{"compound": "reaction RuCl2(CO)3(g) + H2O(g) → Ru(s) + 3 CO(g) + 1/2 O2(g) + 2 HCl(g)", "method": "RPBE//rev-vdW-DF2", "remark": "this method missed its lab check, putting depositions too far uphill", "reaction energy (electronic) [eV]": 4.42, "free energy of reaction, ΔGr, at 200 °C and a partial pressure of 1 bar for each gas [eV]": 1.82, "free energy of reaction, ΔGr, at 300 °C and a partial pressure of 1 bar for each gas [eV]": 1.36, "free energy of reaction, ΔGr, at 400 °C and a partial pressure of 1 bar for each gas [eV]": 0.90}